Simulation summary

compound; space group; system; functional; result
Se2 W1; -; struck Se lattice atom, 2H, PKA with 3 W neighbours, 150 atoms, T = 0 K, r2SCAN+rVV10 lattice, direction [-1 0.04 0.96 0.42], 4° from the closest bond vector, passing 0.2 Å from the W atom 2.5 Å ahead; r2SCAN molecular dynamics; "peak displacement of the struck atom (6.91 eV recoil) 0.70 Å; peak displacement of the struck atom (11.9 eV recoil) 1.11 Å; peak displacement of the struck atom (17.2 eV recoil) 1.44 Å; peak displacement of the struck atom (20.6 eV recoil) 1.63 Å; peak displacement of the struck atom (24.8 eV recoil) 1.88 Å; peak displacement of the struck atom (29.7 eV recoil) 2.17 Å"
cubic Al1 As1; F-43m; struck As lattice atom, primary knock-on atom with 4 bonds to Al, directed along [0.32 -0.48 1], 26° from head-on with a bonded neighbor, aimed 1.1 Å wide of the Al atom 2.2 Å ahead, 144-atom system at 0 K; r2SCAN molecular dynamics; "peak displacement of the struck atom (18.8 eV recoil) 4.10 Å; peak displacement of the struck atom (20.6 eV recoil) 4.47 Å"